Compound, System, Method, Remark, Hill-averaged bulk modulus [GPa], Shear modulus G (VRH) [GPa]
"monoclinic (P21/c) HfO2 with Al on 12.5% of the cation sites and compensating vacancies on 3.12% of the O sites, with the dopants clustered on neighbouring sites", "no applied stress or strain, modeled with a Hf28Al4O62 cell", r2SCAN+rVV10, not checked against measurements, 197, 92
polar o-ZrO2 co-doped on the cation sublattice with La (6.25%) and Ta (6.25%), "fully relaxed, single Zr28La2Ta2O64 SQS", HSE06 hybrid DFT, not checked against measurements, 193, 99
polar o-ZrO2 co-doped on the cation sublattice with Ga (6.25%) and Ta (6.25%), "fully relaxed, single Zr28Ga2Ta2O64 SQS", DFT (PBEsol), not checked against measurements, 192, 95
"Al,Gd-codoped t-ZrO2 (P42/nmc) with 6.25% Al and 6.25% Gd on the cation sublattice and 3.12% of O sites vacant for charge compensation", "fully relaxed, single Zr28Al2Gd2O62 SQS", r2SCAN+rVV10, not checked against measurements, 193, 65
polar orthorhombic (Pca21) Hf0.5Zr0.5O2 with Ba on 6.25% of the cation sites and Ta on 12.5% of the cation sites, "stress-free, one quasi-random Hf13Zr13Ta4Ba2O64 cell", HSE06 hybrid DFT, not checked against measurements, 143, 90
polar o-ZrO2 with 6.25% of the cations replaced by K and 4.69% of the O sites left vacant as compensation, "fully relaxed, single Zr30K2O61 SQS", r2SCAN meta-GGA, not checked against measurements; a more distorted form of the stress-free polar phase is lower, 179, 88
polar orthorhombic (Pca21) ZrO2 with Nb on 6.25% of the cation sites and N on 3.12% of the anion sites, "fully relaxed, single Zr30Nb2O62N2 SQS", r2SCAN meta-GGA, not checked against measurements, 199, 105
monoclinic P21/c phase of ZrO2 with 12.5% of its cations replaced by germanium atoms grouped on neighbouring sites, "no applied stress or strain, modeled with a Zr28Ge4O64 cell", r2SCAN+rVV10, not checked against measurements; the monoclinic phase is strongly distorted, 203, 84
P21/c monoclinic phase of HfO2 with La dopants on 12.5% of cation sites and W co-dopants on 6.25%, "fully relaxed, single Hf26La4W2O64 SQS", r2SCAN+rVV10, not checked against measurements; the monoclinic phase is strongly distorted, 162, 67
polar o-Hf0.5Zr0.5O2 co-doped on the cation sublattice with Y (3.12%) and Ta (3.12%), "fully relaxed, single Hf15Zr15YTaO64 SQS", HSE06 hybrid DFT, not checked against measurements, 210, 112
tetragonal (P42/nmc) HfO2 with N on 1.56% of the anion sites and F on 1.56% of the anion sites, "no applied stress or strain, modeled with a Hf32O62NF cell", r2SCAN+rVV10, not checked against measurements, 188, 56
monoclinic Hf0.25Zr0.75O2 (P21/c) with uncompensated O vacancies on 1.56% of O sites, "fully relaxed, single Zr24Hf8O63 SQS", r2SCAN+rVV10, not checked against measurements, 164, 94
polar orthorhombic (Pca21) HfO2 with Sc on 3.12% of the cation sites and H on 1.56% of the anion sites, "fully relaxed, single Hf31ScO63H SQS", DFT (PBEsol), not checked against measurements, 219, 111
"P21/c Hf0.5Zr0.5O2 with 3.12% of the cations replaced by Cd, charge-balanced by O vacancies at 1.56% site concentration", "fully relaxed, single Zr16Hf15CdO63 SQS", r2SCAN+rVV10, not checked against measurements, 184, 93
polar o-ZrO2 co-doped on the cation sublattice with Lu (12.5%) and Ta (12.5%), "fully relaxed, single Zr24Lu4Ta4O64 SQS", DFT-LDA, not checked against measurements, 218, 107
polar orthorhombic (space group No. 29) ZrO2 co-substituted with Al (6.25% of cation sites) and Si (3.12% of cation sites) plus compensating O-site vacancies (1.56% of O sites), "fully relaxed, single Zr29Al2SiO63 SQS", DFT-LDA, not checked against measurements; the polar phase is strongly distorted, 212, 76